Computed values

Be₂Te₇Cl₆ (Pnnm)
functional: r2SCAN+rVV10
first-order pressure coefficient of the electronic gap: -13.1 meV/GPa
computed change in band gap per unit volumetric strain: 0.28 eV
computed dE_g^dir/d ln V: -1.19 eV
hydrostatic bulk modulus: 21.4 GPa

Ni₁₂Fe₃Mo (P4/mmm)
functional: DFT-r2SCAN
shortest Fe–Ni distance: 2.46 Å
closest Ni–Ni contact distance: 2.49 Å
shortest Mo–Ni distance: 2.50 Å